DFT results

With r2SCAN+rVV10, we obtain for a Pd$_{5}$GeSb(100) slab in P4/mmm, no. 123 a surface energy of 1.56 J m⁻².
With r²SCAN, we obtain for a Cu$_{2}$HgSiSe$_{3}$S(001) slab in Cm, no. 8 (remark: may be polar) a surface energy of 0.79 J m⁻².
With LDA, we obtain for a TiNiSb(100) slab in F-43m, no. 216 (no spin) a surface energy of 1.63 J m⁻².
With r²SCAN, we obtain for a GeSiB$_{7}$As$_{7}$(001) slab in Pmm2, no. 25 (remark: may be polar) a surface energy of 1.20 J m⁻².
Calculations on a Mg$_{2}$GaSbN$_{4}$(012) slab in Pc, no. 7 with r²SCAN (remark: may be polar) yield a surface energy of 1.85 J m⁻².
With r²SCAN, we obtain for a Ca$_{2}$TiO$_{4}$(001) slab in I4/mmm, no. 139 a surface energy of 1.08 J m⁻².
With r²SCAN, we obtain for a DyGaSn(10-14) slab in P6$_{3}$/mmc, no. 194 a surface energy of 0.52 J m⁻².
Calculations on the (511) surface of CaTe2 in Pa-3 with r2SCAN+rVV10 (remark: may be polar) yield a surface energy of 0.55 J m⁻².
With r²SCAN, we obtain for the (100) surface of AgO in C2/m a surface energy of 0.33 J m⁻².
With r²SCAN, we obtain for an YThO$_{2}$N(0001) slab in P3m1, no. 156 (remark: may be polar) a surface energy of 0.99 J m⁻².
With r²SCAN, we obtain for the (10-1) surface of HfZrO in P21/c a surface energy of 2.04 J m⁻².
With r²SCAN, we obtain for the (111) surface of YTiTaO6 in P2/m a surface energy of 0.91 J m⁻².
With r²SCAN, we obtain for an AlSbO$_{4}$(010) slab in Cmmm, no. 65 a surface energy of 0.81 J m⁻².
Calculations on a MgBe$_{2}$N$_{2}$(01-11) slab in P-3m1, no. 164 with r²SCAN yield a surface energy of 1.22 J m⁻².
Calculations on an Ac$_{5}$Pb$_{3}$Ge(10-11) slab in P6$_{3}$/mcm, no. 193 with r²SCAN yield a surface energy of 0.76 J m⁻².
With r2SCAN+rVV10, we obtain for a chalcopyrite ZnGeN$_{2}$(110) slab a surface energy of 2.17 J m⁻².